Simulation summary

According to r2SCAN+rVV10, a V_O^{0} center (5-fold site) in monoclinic O6SbScSr2 (C2/m) (30-atom host supercell, chemical potentials taken from the elemental phases) has a formation energy of 4.75 eV.

At the r2SCAN+SOC level, a Ba_La center in orthorhombic Al3La2Pd4Zn (C222) (1 of 8 replaced) (remark: doubtful: it includes the strain energy of another functional's geometry) shows a substitution energy of 1.06 eV.

At the DFT-PBEsol level, monoclinic Pb3SSeTe (P21/m) (remark: without LO-TO splitting) shows a highest zone-center phonon frequency of 230 cm-1.

At the DFT-HSE06 level, the (010) surface of Gd2B3C2 (Cmmm) (6.8 Å film) shows a work function of 5.60 eV.